Computed values

Q: What does r²SCAN and HSE06 give for CuSeO3·2H2O (P212121)?
A: The high-frequency relative permittivity is 2.90, the ionic dielectric constant is 2.41, the n is 1.70, the double refraction is 0.024, the reflectivity below the band gap is 0.068 and the clamped-ion polarisability is 10.3 Å³ per formula unit.
Measurements on it find a refractive index of 1.732 (chalcomenite, at 589 nm).

Task: estimate the HSE06 hybrid DFT result for Sr6P3N (R-3).
Answer: high-frequency relative permittivity 5.72, n 2.39, double refraction 0.020, reflectivity below the band gap 0.168 and clamped-ion polarisability 45.6 Å³ per formula unit

Q: What does HSE06 hybrid DFT give for Cd5(BO3)3F (Cm)?
A: The high-frequency relative permittivity is 3.24, the n is 1.80, the double refraction is 0.064, the reflectivity below the band gap is 0.082 and the clamped-ion polarisability is 22.0 Å³ per formula unit.

Task: estimate the r²SCAN+U and HSE06 result for Ni5Sr6O15 (R32).
Answer: high-frequency relative permittivity 4.88, ionic dielectric constant 11.6, n 2.21, double refraction 0.465, reflectivity below the band gap 0.142 and clamped-ion polarisability 43.4 Å³ per formula unit

Q: What does HSE06 hybrid DFT give for CdMgO2 (R-3m)?
A: The high-frequency relative permittivity is 3.98, the n is 1.99, the double refraction is 0.032, the reflectivity below the band gap is 0.110 and the clamped-ion polarisability is 5.32 Å³ per formula unit.

Q: What does r²SCAN and r²SCAN+rVV10 give for thallium tantalum selenide (I-43m)?
A: The high-frequency relative permittivity is 7.24, the ionic dielectric constant is 10.4, the n is 2.69, the double refraction is 0.000, the reflectivity below the band gap is 0.210 and the clamped-ion polarisability is 39.3 Å³ per formula unit.

Q: What does r2SCAN meta-GGA give for Sc2SrBa2O6 (I4/mmm)?
A: The high-frequency relative permittivity is 3.95, the ionic dielectric constant is 14.0, the n is 1.99, the double refraction is 0.018, the reflectivity below the band gap is 0.109 and the clamped-ion polarisability is 20.8 Å³ per formula unit.

Task: estimate the HSE06 hybrid DFT result for MoCa2O4 (Pbca).
Answer: high-frequency relative permittivity 4.50, n 2.12, double refraction 0.139, reflectivity below the band gap 0.129 and clamped-ion polarisability 11.9 Å³ per formula unit

Task: estimate the HSE06 hybrid DFT result for Sr3PbNiO6 (R-3c).
Answer: high-frequency relative permittivity 4.22, n 2.05, double refraction 0.201, reflectivity below the band gap 0.119 and clamped-ion polarisability 19.1 Å³ per formula unit

Task: estimate the HSE06 hybrid DFT result for MgCaTe2 (R-3m).
Answer: high-frequency relative permittivity 6.59, n 2.57, double refraction 0.006, reflectivity below the band gap 0.193 and clamped-ion polarisability 18.0 Å³ per formula unit

Task: estimate the r²SCAN+U and HSE06 result for MnBa3Ge2O8 (P-3m1) (remark: has imaginary modes).
Answer: high-frequency relative permittivity 3.48, n 1.87, double refraction 0.062, reflectivity below the band gap 0.091, clamped-ion polarisability 23.3 Å³ per formula unit and ωLO,max 877 cm⁻¹

Task: estimate the r²SCAN+U and HSE06 result for LiNbO3-type ScFeO3.
Answer: high-frequency relative permittivity 4.93, ionic dielectric constant 15.4, n 2.22, double refraction 0.066, reflectivity below the band gap 0.144 and clamped-ion polarisability 7.37 Å³ per formula unit

Task: estimate the HSE06 hybrid DFT result for CoMgY2O6 (P21/c).
Answer: high-frequency relative permittivity 4.92, n 2.22, double refraction 0.042, reflectivity below the band gap 0.143 and clamped-ion polarisability 14.5 Å³ per formula unit

Q: What does r2SCAN meta-GGA give for CsNbN2 (Fd-3m) (remark: has imaginary modes)?
A: The high-frequency relative permittivity is 6.57, the n is 2.56, the double refraction is 0.000, the reflectivity below the band gap is 0.192, the clamped-ion polarisability is 13.6 Å³ per formula unit and the ωLO,max is 933 cm⁻¹.

Task: estimate the HSE06 hybrid DFT result for TiSnGeO6 (P-31c).
Answer: high-frequency relative permittivity 4.56, n 2.13, double refraction 0.143, reflectivity below the band gap 0.131 and clamped-ion polarisability 12.2 Å³ per formula unit

Task: estimate the HSE06 hybrid DFT result for AgC2N2H4S (P-1).
Answer: high-frequency relative permittivity 3.35, n 1.83, double refraction 0.289, reflectivity below the band gap 0.086 and clamped-ion polarisability 12.0 Å³ per formula unit

Q: What does r²SCAN and r²SCAN+rVV10 give for C18H12N6O4Zn (C2)?
A: The high-frequency relative permittivity is 2.87, the n is 1.70, the double refraction is 0.311, the reflectivity below the band gap is 0.067, the clamped-ion polarisability is 38.5 Å³ per formula unit and the ωLO,max is 3232 cm⁻¹.

Q: What does HSE06 hybrid DFT give for CuCaF4 (I4/mcm)?
A: The high-frequency relative permittivity is 2.28, the n is 1.51, the double refraction is 0.024, the reflectivity below the band gap is 0.041 and the clamped-ion polarisability is 5.32 Å³ per formula unit.

Task: estimate the HSE06 hybrid DFT result for 6H-NiTlF3.
Answer: high-frequency relative permittivity 3.14, n 1.77, double refraction 0.004, reflectivity below the band gap 0.078 and clamped-ion polarisability 7.05 Å³ per formula unit

Task: estimate the r2SCAN meta-GGA result for Zr3Li14K2O14 (Immm).
Answer: high-frequency relative permittivity 3.12, ionic dielectric constant 8.86, n 1.77, double refraction 0.045, reflectivity below the band gap 0.077 and clamped-ion polarisability 34.7 Å³ per formula unit

Q: What does r²SCAN and r²SCAN+rVV10 give for In4S3 (Pnnm)?
A: The high-frequency relative permittivity is 10.5, the ionic dielectric constant is 14.4, the n is 3.24, the double refraction is 0.520, the reflectivity below the band gap is 0.279 and the clamped-ion polarisability is 32.1 Å³ per formula unit.

Task: estimate the HSE06 hybrid DFT result for CuGeAsS (R3m).
Answer: high-frequency relative permittivity 11.2, n 3.34, double refraction 0.039, reflectivity below the band gap 0.291 and clamped-ion polarisability 14.8 Å³ per formula unit

Task: estimate the HSE06 hybrid DFT result for SnZrBa2O6 (Fm-3m).
Answer: high-frequency relative permittivity 4.09, n 2.02, double refraction 0.000, reflectivity below the band gap 0.114 and clamped-ion polarisability 17.5 Å³ per formula unit

Task: estimate the HSE06 hybrid DFT result for Mg4NiO5 (C2/m).
Answer: high-frequency relative permittivity 3.29, n 1.81, double refraction 0.009, reflectivity below the band gap 0.084 and clamped-ion polarisability 9.57 Å³ per formula unit